Computed values

When the (As_Si–N_C) defect complex in 4H-SiC (4H polytype, charge +1, spin 1/2, on the hexagonal site of C and the quasi-cubic site of Si, about Cs symmetry, nucleus: As with 3 C at 1.92 Å, part of the defect and with the most spin) is calculated with r2SCAN on HSE06 geometries (remark: the isotropic part lacks core polarization; in a test radical the isotropic part was over 25% off the all-electron value), the ⁷⁵As isotropic hyperfine coupling constant a_iso is 1892 MHz and the axial hyperfine interaction parameter b for ⁷⁵As (where A∥ = a + 2b) is 152 MHz.
When Cl_As in zinc-blende GaAs (space group No. 216) (charge +1, spin 1/2, about C3v symmetry, nucleus: As with 4 Ga at 2.45 to 2.46 Å, 8.39 Å from the atom with the most spin, mean of 6 alike) is calculated with HSE06 (remark: this charge is never the stable one; the isotropic part lacks core polarization; in a test radical the isotropic part was over 25% off the all-electron value), the ⁷⁵As isotropic hyperfine coupling constant a_iso is 5.97 MHz and the axial hyperfine interaction parameter b for ⁷⁵As (where A∥ = a + 2b) is 0.25 MHz.
We ran HSE06 on the (As_Si–Zn_Si) defect complex in Si-I (charge +1, spin 1, about C3v symmetry, nucleus: As with 3 Si at 2.39 Å and 1 Zn at 2.44 Å, part of the defect, 2.44 Å from the atom with the most spin) (remark: the ground state is unsure; probably depends on the cell's size; rough, as it's sensitive to the k-mesh; the isotropic part lacks core polarization; in a test radical the isotropic part was over 25% off the all-electron value) and found that its ⁷⁵As isotropic hyperfine coupling constant a_iso is -21.0 MHz and its axial hyperfine interaction parameter b for ⁷⁵As (where A∥ = a + 2b) is -1.68 MHz.
When the (As_Si–F_i) defect complex in α-quartz SiO2 (space group No. 154) (charge +1, spin 1/2, about C1 symmetry, nucleus: As with 4 O at 1.68 to 1.69 Å, part of the defect, 2.35 Å from the atom with the most spin) is calculated with r2SCAN on HSE06 geometries (remark: the isotropic part lacks core polarization; in a test radical the isotropic part was over 25% off the all-electron value), the ⁷⁵As isotropic hyperfine coupling constant a_iso is -10.6 MHz and the axial hyperfine interaction parameter b for ⁷⁵As (where A∥ = a + 2b) is -0.92 MHz.
We ran PBEsol on HSE06 geometries on As_N in β-Si3N4 (space group No. 176) (charge -3, spin 1/2, on the N site with 3 Si at a mean 1.74 Å, about C1 symmetry, nucleus: As with 2 Si at 2.28 to 2.33 Å, part of the defect and with the most spin) (remark: this charge is never the stable one; the isotropic part lacks core polarization; in a test radical the isotropic part was over 25% off the all-electron value) and found that its ⁷⁵As isotropic hyperfine coupling constant a_iso is -23.7 MHz and its axial hyperfine interaction parameter b for ⁷⁵As (where A∥ = a + 2b) is 92.5 MHz.
When As_Al in α-Al2O3 (space group No. 167) (charge -3, spin 1/2, about C1 symmetry, nucleus: As with 2 O at 1.99 to 2.01 Å, part of the defect and with the most spin) is calculated with PBEsol on HSE06 geometries (remark: this charge is never the stable one; the isotropic part lacks core polarization; in a test radical the isotropic part was over 25% off the all-electron value), the ⁷⁵As isotropic hyperfine coupling constant a_iso is -69.5 MHz and the axial hyperfine interaction parameter b for ⁷⁵As (where A∥ = a + 2b) is 225 MHz.